First-principles data

pyrochlore bismuth stannate (space group #227), (110) in-plane biaxial strain of -2% by HLE16 (remark: doubtful) → directionally averaged hole effective mass (harmonic mean) 3.782 mₑ